DFT results

Calculations on a neutral N vacancy (next to 2 Hf and 4 Ti) in HfTiN2 (P4/mmm) (32-atom cell, from the pure elements) with PBEsol yield a formation energy E_f of 3.04 eV.